Calculated properties

monoclinic hafnium(IV) oxide (space group P21/c, monoclinic), N–N defect pair (N_O–N_O), charge state +2, 3-fold coordinated O site, C1 symmetry
functional: HSE06 at r²SCAN's lattice
remark: the ground state's spin is unsure
N–N bond length at the defect: 1.260 Å

pristine NiAl(110), N atom (in N2; bonded to N, and to Ni of the surface) of reacted N2O (split into N2 (on Ni) and O (on Al and Ni)), surface coverage 1.08 nm⁻²
functional: r²SCAN+rVV10
remark: other products may be lower
N-N bond distance: 1.11 Å
N–Ni bond length to the surface: 1.84 Å
height above the topmost non-hydrogen atom of the adsorbate-free surface: 1.9 Å

pristine Ir(111), N atom (bonded to N and C, and to Ir of the surface) of intact adsorbed benzotriazole, surface coverage 0.98 nm⁻²
functional: r²SCAN+rVV10
N-N bond distance: 1.37 Å
bonded N–C distance: 1.39 Å
N–Ir bond length to the surface: 2.15 Å
height above the topmost non-hydrogen atom of the adsorbate-free surface: 2.0 Å

β-trisilicon tetranitride, N self-interstitial, charge state +2, Cs symmetry
functional: PBEsol at r²SCAN's lattice
N–N bond length at the defect: 1.185 Å

monoclinic ZrO2 (space group P21/c), N on O's site next to N on O's site, charge +4, at a 3-fold site of O, C1 symmetry
functional: RPBE at r²SCAN's lattice
N–N bond length at the defect: 1.127 Å

bare NiSi(010), in the setting Pnma, whose b is the shortest axis, N atom (bonded to N, and to Si and Ni of the surface) of intact adsorbed N2O, coverage 0.89 per nm²
functional: r²SCAN+rVV10
remark: the thin slab distorts; the surface is metastable, as it has a lower form; at best metastable, as a reacted form is lower; a bond of the surface opens
N-N bond distance: 1.31 Å
N–Si bond length to the surface: 1.79 Å
N–Ni bond length to the surface: 1.93 Å
height above the topmost non-hydrogen atom of the adsorbate-free surface: 1.1 Å

adsorbate-free cubic-phase TaN(100) with structural distortion, N atom (in N2; bonded to N) of reacted N2O (split into N2 (on Ta) and O (on Ta)), surface coverage 0.65 nm⁻²
functional: r²SCAN+rVV10
remark: the thin slab distorts; the surface is metastable, as it has a lower form; other products may be lower
N-N bond distance: 1.11 Å
height above the topmost non-hydrogen atom of the adsorbate-free surface: 2.6 Å

wurtzite AlN (space group P63mc), interstitial N, charge +1, Cs symmetry
functional: PBEsol at r²SCAN's lattice
N–N bond length at the defect: 1.277 Å

alpha-gallium mononitride, N self-interstitial, charge state +1, Cs symmetry
functional: PBEsol at r²SCAN's lattice
N–N bond length at the defect: 1.268 Å

indium gallium zinc oxide (InGaZnO4) (space group P2/m, monoclinic), N–N defect pair (N_O–N_O), row-ordered Ga/Zn, charge state +3, C1 symmetry
functional: PBEsol at r²SCAN's lattice
remark: further local modes may be missing
N–N bond length at the defect: 1.181 Å

dried a-SiO2 with strained, exposed Si atoms and 1.4 free OH groups per nm², N atom (bonded to N and C, and to Si of the surface) of intact adsorbed benzotriazole, surface coverage 0.69 nm⁻²
functional: r²SCAN+rVV10
remark: one small patch, and a learned potential made the glass; the surface is metastable, as it has a lower form
N-N bond distance: 1.30 Å
bonded N–C distance: 1.38 Å
N–Si bond length to the surface: 1.89 Å
height above the topmost non-hydrogen atom of the adsorbate-free surface: 0.2 Å

uncovered (111) face of CoSi2 with a terminal silicon–cobalt–silicon trilayer, N atom (bonded to N, and to Si and Co of the surface) of intact adsorbed N2O, surface coverage 0.91 nm⁻²
functional: r²SCAN+rVV10
remark: at best metastable, as a reacted form is lower
N-N bond distance: 1.25 Å
N–Si bond length to the surface: 1.81 Å
N–Co bond length to the surface: 1.88 Å
height above the topmost non-hydrogen atom of the adsorbate-free surface: 1.0 Å

pristine Mo(110), N atom (bonded to N, and to 3 Mo of the surface) of intact adsorbed N2O, surface coverage 0.89 nm⁻²
functional: r²SCAN+rVV10
remark: at best metastable, as a reacted form is lower
N-N bond distance: 1.37 Å
smallest r(N–Mo) to a substrate atom: 2.08 Å
maximum bond length r_max(N–Mo_surf): 2.26 Å
height above the topmost non-hydrogen atom of the adsorbate-free surface: 1.3 Å

disilicon dinitride oxide (Si2N2O) (space group Cmc21, orthorhombic), N–N defect pair (N_O–N_O), +2 charge state, slightly distorted from Cs to C1 symmetry
functional: r²SCAN
N–N bond length at the defect: 1.264 Å
total spin magnetic moment: 0 μ_B